Computed values

Within SevenNet-0 (machine-learned potential), Sr2CdGe2OS6 (P-421m) is found to have a heat of formation of -1.2 eV atom⁻¹. The (10-10) surface plane of LaScNi2Ga2 (P-3m1) (7.4 Å film) was studied in r²SCAN+rVV10 (remark: doubtful: the cells may differ in a second way, such as a distortion that only some of them made, so their differences needn't come from the stated change), where its DOS within ~0.2 eV of EF equals 0.585 states/eV per atom. TaIr2Ga (I4/mmm) was studied in DFT-PBEsol, where its second-order elastic constant C13 equals 212.7 GPa, its second-order elastic constant C33 equals 455.8 GPa, its second-order elastic constant C44 equals 81.60 GPa, its Poisson's ratio νH in the Hill approximation equals 0.357, its longitudinal acoustic velocity (polycrystalline average) equals 4.743 km/s and its S-wave velocity of the polycrystalline material equals 2.235 km/s. Heusler ScPd2Sn (Fm-3m) was studied in TM, where its DOS within ~0.4 eV of EF equals 0.474 states/eV per atom. Within DFT-r2SCAN, substitutional Y on the Ba site (YBa) in BaLaTi2O6 (P4/mmm) (1 in 4) is found to have a substitution energy of 1.0 eV. Within DFT-PBEsol, the (010) surface plane of Fe4Co4PtNi (Amm2) (5.4 Å film) is found to have an electron work function of 4.8 eV. Substitutional Cd on the Ga site (CdGa) (12-fold site) in YCu4Ga6 (P-6m2) (1 in 18) was studied in HSE12s, where its DOS within ~0.4 eV of EF equals 0.273 states/eV per atom. Within DFT-r2SCAN, the (110) surface plane of LaYAg2 (Fm-3m) (13.0 Å film) is found to have an electron work function of 3.0 eV. Within N12, a neutral Rh vacancy (VRh) in TaIrRh (P63/mmc) (36-atom cell, from the pure elements) (remark: doubtful: it includes the strain energy of another functional's geometry) is found to have a formation energy of 1.1 eV. Within DFT-r2SCAN, the (001) surface plane of YVGe (P4/nmm) (7.6 Å film) (remark: doubtful) is found to have a DOS within ~0.2 eV of EF of 1.018 states/eV per atom and a highest spin moment of any atom of 0.013 μB. A neutral Bi vacancy (VBi) in Ti2MoBi (P4/mmm) (32-atom cell) was studied in LAK, where its DOS within ~0.4 eV of EF equals 0.628 states/eV per atom. Within DFT (LDA), Co3Ga2Ge2 (Immm) (remark: doubtful: it includes the strain energy of another functional's geometry) is found to have a heat of formation of -0.3 eV atom⁻¹. A neutral Ag interstitial in Ca5Ag (C2/m) (36-atom cell, Ag-rich) was studied in DFT-PBEsol, where its formation energy equals -0.3 eV. Hg3Zn4S7 (I-4m2) was studied in DFT (LDA), where its calculated largest spacing between adjacent energy levels near the Fermi level equals 0.454 eV and its calculated gap between the highest occupied and lowest unoccupied levels equals 0.454 eV. Within DFT-PBEsol, Ni3Cu2Ga (P-3m1) is found to have a lowest optical phonon frequency at Γ (imaginary shown as negative) of 120.4 1/cm. Within HISS, substitutional Sc on the Pt site (ScPt) (11-fold site) in Pt2Si (P31m) (1 in 18) is found to have a DOS within ~0.4 eV of EF of 0.134 states/eV per atom. The (110) surface plane of La3Pd2Au3 (Cmcm) (7.7 Å film) was studied in DFT-r2SCAN, where its average distance from each atom to its closest neighbor equals 2.783 angstrom, its film thickness (nucleus to nucleus) equals 6.508 angstrom and its shortest nearest-neighbor distance equals 2.593 angstrom. A neutral Al vacancy in ScAuAl (P-62c) (36-atom cell) was studied in optB88-vdW, where its DOS within ~0.4 eV of EF equals 0.493 states/eV per atom. Within PET-OMat-S (machine-learned potential), Ba3In4Ge2 (C2/m) is found to have an atomic volume of 33 Å³ per atom. Substitutional W on the Zr site (WZr) (site 1 of 2) in ZrCo3B2 (R-3m) (1 in 6) was studied in DFT-PBEsol, where its substitution energy equals 1.2 eV. Within OFR2, substitutional Au on the Ru site (AuRu) in TiRuNiAl (Pmmm) (1 in 8) is found to have a DOS within ~0.4 eV of EF of 0.705 states/eV per atom. The (100) surface plane of Ag2Al (C2/c) (3.5 Å film) was studied in DFT-r2SCAN, where its electron work function equals 4.3 eV. The (10-10) surface plane of Y6AlTe2 (P-62m) (7.1 Å film) was studied in DFT-PBEsol, where its DOS within ~0.2 eV of EF equals 1.319 states/eV per atom. The (001) surface plane of Y4RhNi (C2/c) (7.6 Å film) was studied in DFT-HSE06 (remark: doubtful: it includes the strain energy of another functional's geometry), where its surface energy γ equals 1.1 J m⁻². Within revTPSS, Ta2B (I4/mcm) is found to have a DOS within ~0.4 eV of EF of 0.435 states/eV per atom. Substitutional Ga on the In site (GaIn) in Hf3Fe2In3 (P31m) (1 in 9) was studied in r²SCAN+SOC (remark: doubtful: it includes the strain energy of another functional's geometry), where its substitution energy equals -0.3 eV. Within PET-OMat-S (machine-learned potential), the (101) surface plane of β-MoNi4 (11.9 Å film) is found to have a surface energy γ of 2.8 J m⁻². Within PET-MAD-S 1.6 (machine-learned potential), a neutral Se vacancy (VSe) (site 6 of 7) in W2Re2SSe7 (P1) (24-atom cell, from the pure elements) (remark: doubtful: it includes the strain energy of another functional's geometry) is found to have a formation energy of 2.3 eV. Within DFT-HSE06, the (010) surface plane of RuSbAs (P21/c) (16.1 Å film) is found to have an E_vac − E_VBM of 5.2 eV. Sr2SiO4 (P21/m) was studied in DFT-PBEsol, where its Debye characteristic temperature from elastic data equals 335.3 K. Substitutional K on the La site (KLa) (next to 2 As, 1 Sb and 3 Te) in La6Sb2AsTe3 (P-1) (1 in 18) was studied in DFT-r2SCAN, where its lattice parameter a equals 4.583 angstrom, its b-axis lattice constant equals 9.202 angstrom, its lattice parameter c equals 10.28 angstrom, its avg. dopant–NN distance (6 neighbors) equals 3.357 angstrom and its ΔV/V (per-atom volumes) equals 0.992 %. Neutral antisite Ga on the Bi sublattice (GaBi) in BiGaO3 (Pnma) (40-atom cell, from the pure elements) was studied in optPBE-vdW (remark: doubtful: it includes the strain energy of another functional's geometry), where its formation energy equals -0.7 eV.